Simulation summary

compound & system & method & remark & result \\
\hline
pristine β-Si$_3$N$_4$(0001) & surface N atom (bonded to 2 Si, and to Hf of the adsorbate; 0.2 Å below the adsorbate-free surface's top heavy atom; one of 3 alike) beside intact adsorbed Hf(NEtMe)4, coverage = 0.67/nm2 & r²SCAN ΔSCF on r²SCAN+rVV10 geometries & its lab check passed, but had no case like this; the surface is metastable, as it has a lower form; partly dissociated, with a bond stretched by over 18% & BE(N 1s) relative to E$_{vac}$ of the surface prior to adsorption (single-line experimental calibration) 401.92 eV; ΔBE(N 1s) vs. the substrate peak -0.72 eV; initial-state part of BE(N 1s) − BE(substrate N 1s) -0.42 eV; final-state component of the N 1s CLS (referenced to the substrate line) -0.30 eV \\
Al$_3$O$_3$N in the amorphous state & reaction Al-O + HBr → Al-Br + H-O of one molecule with one Al-O bond, one representative 1.84 Å bond, attacked Al coordinated by 4 O and 1 N, leaving O by 3 Al at 95° and 122° to that bond & PBE0-D3(BJ) on r²SCAN+rVV10 geometries & the same calculation in r2SCAN+rVV10 missed its lab check on reaction energies; a learned potential made the glass; other bonds change too; the search is unsure in glasses with a metal; the attacked bond doesn't fully break & energy change on reaction, starting from the free gas and the gas-free glass (negative when favoured) 3.01 eV \\
an O vacancy with added SH near the interface of amorphous SiO2 on amorphous InGaZnO4 & 1.3 Å into the amorphous InGaZnO4 from interface 1 & HISS & one site in one model; the passivant doesn't stay bonded at the defect; includes a wider rearrangement of the stack; not checked against measurements & BE relative to a free SH radical (positive = bound), charge state +1 initial and final 3.99 eV; SH binding energy E$_b$ (vs. free radical, E$_F$ at the a-InGaZnO$_4$ CBM, positive = bound) 3.11 eV \\
the third transition state in the aqueous cleavage of the Si-O bond of SiF-O at a corner of the prism Si6O9, on the edge between its two triangles, whose other corners bear H (a cluster model of SiO2) by water & 3 further explicit waters, in pure water, associative path; at this point: 2 H transfers & B3LYP-D4/C-PCM & - & length of the Si–O bond to the leaving group 1.945 angstrom; magnitude of the imaginary frequency ν‡ 246 cm^-1 \\